DFT results

Ga3In3Se2Te4 (space group Cm, monoclinic), As-on-Te substitution (As(Te)) (site 2 of 4), 1 in every 12 substituted
functional: r²SCAN+rVV10
remark: doubtful: it includes the strain energy of another functional's geometry
substitutional energy: 1.13 eV

TlCsP2S6(100) (space group Imm2, orthorhombic), thickness t = 7.1 Å
functional: PBEsol
calculated lowest direct band-gap energy E_dir: 1.772 eV